crystal, space group, functional, remark, formation energy [eV per atom], lab value
GaAl₃AsSb₃, R3m, r2SCAN+D3(BJ), doubtful: it includes the strain energy of another functional's geometry, -0.27, -
YSc₂In₂N₅, Imm2, MACE-MPA-0 (machine-learned potential), -, -0.98, -
Pt₆Li₆Zn₂SnGe, Fmm2, DFT (PBE), doubtful: it includes the strain energy of another functional's geometry, -0.43, -
MoW₃, P2/m, r2SCAN+rVV10, -, 0.00, -
CuSn, R3̄m, DFT (r2SCAN), -, 0.21, -
Ba3Co4Ge16, I4/mmm, DFT (PBE), -, -0.27, -
Pb₂InVO₆, P4/mmm, DFT (r2SCAN), -, -1.73, -
GeSc₂Te₄, R3̄m, DFT (LDA), -, -0.90, -
CdP2, Pa-3, PBE+D3(BJ), doubtful: it includes the strain energy of another functional's geometry, 0.20, -
Sc₂O₃, R3̄, DFT (PBE), doubtful: it includes the strain energy of another functional's geometry, -3.48, "Sc2O3 (cubic, Ia-3): formation enthalpy = -1908 kJ/mol (298 K)"
Li₂Co₃BiO₈, R3̄m, DFT (PBEsol), -, -1.38, -
1T-VTe₂, P3̄m1, PBE+D3(BJ), -, -0.29, -